Computed values

rhombohedral RuCo in #166 by DFT (PBEsol) -> density of states within about 0.2 eV of the Fermi level 1.327 states/eV per atom, mean Fermi velocity 4.152 10⁵ m/s, spin polarisation near the Fermi level -15.93 %, largest spin moment on one atom 1.124 μB, energy relative to the P3m1 structure 78.79 meV/atom